Calculated properties

r²SCAN predicts that MgY2Zn6 [P-3m1] has a mean Bader basin volume (Y) of 17.3 Å³, a mean Bader basin volume (Mg) of 6.8 Å³ and a mean Bader basin volume (Zn) of 21.1 Å³.
r2SCAN+U+rVV10 gives SrMn5Cl12 [C2/m] a mean Bader basin volume (Sr) of 17.9 Å³, a mean Bader basin volume (Mn) of 11.5 Å³ and a mean Bader basin volume (Cl) of 29.7 Å³.
r2SCAN+U gives TlAgPuCl5 [C2/c] a mean Bader basin volume (Tl) of 33.5 Å³, a mean Bader basin volume (Ag) of 24.1 Å³, a mean Bader basin volume (Pu) of 20.6 Å³ and a mean Bader basin volume (Cl) of 33.4 Å³.
r²SCAN predicts that Al2Mo3Nb3 [R32] has a mean Bader basin volume (Nb) of 16.1 Å³, a mean Bader basin volume (Mo) of 19.1 Å³ and a mean Bader basin volume (Al) of 12.1 Å³.
r²SCAN gives MgH4C4O6 [C2/c] a mean Bader basin volume (Mg) of 4.6 Å³, a mean Bader basin volume (H) of 4.2 Å³, a mean Bader basin volume (C) of 5.6 Å³ and a mean Bader basin volume (O) of 16.0 Å³.
r²SCAN gives AuBi6O12 [R-3] a mean Bader basin volume (Bi) of 17.9 Å³, a mean Bader basin volume (Au) of 12.7 Å³ and a mean Bader basin volume (O) of 13.9 Å³.
r²SCAN predicts that C2EuO6Rb2 [R-3m] has a mean Bader basin volume (Rb) of 24.5 Å³, a mean Bader basin volume (Eu) of 19.0 Å³, a mean Bader basin volume (C) of 3.5 Å³ and a mean Bader basin volume (O) of 16.4 Å³.
r2SCAN+rVV10 predicts that Br2Cs2F4Pt [I4/mmm] has a mean Bader basin volume (Cs) of 34.7 Å³, a mean Bader basin volume (Pt) of 13.3 Å³, a mean Bader basin volume (Br) of 32.4 Å³ and a mean Bader basin volume (F) of 15.3 Å³.
r2SCAN+U predicts that quadruple perovskite Cu3Fe4O12Pr has a mean Bader basin volume (Pr) of 15.0 Å³, a mean Bader basin volume (Cu) of 9.1 Å³, a mean Bader basin volume (Fe) of 7.3 Å³ and a mean Bader basin volume (O) of 11.0 Å³.
r2SCAN+rVV10 gives V2O4(SO4) [Pnma] a mean Bader basin volume (V) of 7.2 Å³, a mean Bader basin volume (S) of 3.6 Å³ and a mean Bader basin volume (O) of 15.8 Å³.
r2SCAN+rVV10 gives Br4IIn [C2/c] a mean Bader basin volume (In) of 15.2 Å³, a mean Bader basin volume (I) of 45.8 Å³ and a mean Bader basin volume (Br) of 36.4 Å³.
r²SCAN predicts that LaMgPt [P-62m] has a mean Bader basin volume (La) of 23.2 Å³, a mean Bader basin volume (Mg) of 8.2 Å³ and a mean Bader basin volume (Pt) of 39.1 Å³.
r2SCAN+rVV10 gives Sn3S2Cl2 [C2/m] a mean Bader basin volume (Sn) of 22.5 Å³, a mean Bader basin volume (S) of 29.3 Å³ and a mean Bader basin volume (Cl) of 30.5 Å³.
r²SCAN predicts that LaPdRuY [F-43m] has a mean Bader basin volume (La) of 20.7 Å³, a mean Bader basin volume (Y) of 15.5 Å³, a mean Bader basin volume (Ru) of 27.1 Å³ and a mean Bader basin volume (Pd) of 24.4 Å³.
r2SCAN+rVV10 gives MoS3TeW [P3m1] a mean Bader basin volume (W) of 13.2 Å³, a mean Bader basin volume (Mo) of 13.8 Å³, a mean Bader basin volume (Te) of 26.5 Å³ and a mean Bader basin volume (S) of 21.7 Å³.
r2SCAN+rVV10 gives FeGeOSe [Pca2_1] a mean Bader basin volume (Fe) of 11.7 Å³, a mean Bader basin volume (Ge) of 20.6 Å³, a mean Bader basin volume (O) of 12.2 Å³ and a mean Bader basin volume (Se) of 28.5 Å³.
r²SCAN predicts that AsU [R-3m] has a mean Bader basin volume (U) of 22.6 Å³ and a mean Bader basin volume (As) of 28.8 Å³.
r²SCAN gives AsOYZn [P4/nmm] a mean Bader basin volume (Y) of 13.9 Å³, a mean Bader basin volume (Zn) of 13.6 Å³, a mean Bader basin volume (As) of 28.2 Å³ and a mean Bader basin volume (O) of 13.1 Å³.
r²SCAN gives H5Na3Ni [Cmcm] a mean Bader basin volume (Na) of 9.5 Å³, a mean Bader basin volume (Ni) of 15.5 Å³ and a mean Bader basin volume (H) of 10.4 Å³.
r²SCAN predicts that Ca2Pt2Sn [C2/c] has a mean Bader basin volume (Ca) of 14.0 Å³, a mean Bader basin volume (Pt) of 29.0 Å³ and a mean Bader basin volume (Sn) of 27.1 Å³.
r²SCAN predicts that RhTi [Cmmm] has a mean Bader basin volume (Ti) of 9.6 Å³ and a mean Bader basin volume (Rh) of 19.8 Å³.
r²SCAN predicts that La2Pt2In [Cmmm] has a mean Bader basin volume (La) of 22.2 Å³, a mean Bader basin volume (Pt) of 25.7 Å³ and a mean Bader basin volume (In) of 32.0 Å³.
r²SCAN gives Ge3Zr5 [I4/mcm] a mean Bader basin volume (Zr) of 17.3 Å³ and a mean Bader basin volume (Ge) of 24.0 Å³.
r²SCAN gives AgBa5Ir [C2/c] a mean Bader basin volume (Ba) of 50.0 Å³, a mean Bader basin volume (Ir) of 49.9 Å³ and a mean Bader basin volume (Ag) of 57.8 Å³.
r2SCAN+rVV10 predicts that C12H24B2F8Na5NdO21 [R32] has a mean Bader basin volume (Na) of 8.1 Å³, a mean Bader basin volume (Nd) of 15.0 Å³, a mean Bader basin volume (H) of 4.2 Å³, a mean Bader basin volume (B) of 1.0 Å³, a mean Bader basin volume (C) of 6.4 Å³ and a mean Bader basin volume (O) of 16.2 Å³.
r²SCAN predicts that Ga2Pd8Sc [C2/m] has a mean Bader basin volume (Sc) of 10.0 Å³, a mean Bader basin volume (Pd) of 16.7 Å³ and a mean Bader basin volume (Ga) of 11.4 Å³.
r²SCAN gives Ni3PtS6Tl2 [P-3m1] a mean Bader basin volume (Tl) of 28.5 Å³, a mean Bader basin volume (Ni) of 11.3 Å³, a mean Bader basin volume (Pt) of 16.6 Å³ and a mean Bader basin volume (S) of 22.8 Å³.
r²SCAN predicts that CrThO4(IO3)2 [P212121] has a mean Bader basin volume (Cr) of 7.2 Å³, a mean Bader basin volume (Th) of 16.8 Å³, a mean Bader basin volume (I) of 16.7 Å³ and a mean Bader basin volume (O) of 15.3 Å³.
r²SCAN predicts that BaAu [Pnma] has a mean Bader basin volume (Ba) of 30.0 Å³ and a mean Bader basin volume (Au) of 36.9 Å³.
r²SCAN predicts that Fe2Hf3Sc2 [C2/m] has a mean Bader basin volume (Sc) of 13.0 Å³, a mean Bader basin volume (Hf) of 20.7 Å³ and a mean Bader basin volume (Fe) of 23.4 Å³.
r²SCAN gives Au2CuSr2 [Immm] a mean Bader basin volume (Sr) of 20.4 Å³, a mean Bader basin volume (Cu) of 21.7 Å³ and a mean Bader basin volume (Au) of 32.2 Å³.
r2SCAN+U+rVV10 predicts that Cl6TiTl3 [P2_1/c] has a mean Bader basin volume (Tl) of 30.5 Å³, a mean Bader basin volume (Ti) of 9.6 Å³ and a mean Bader basin volume (Cl) of 30.3 Å³.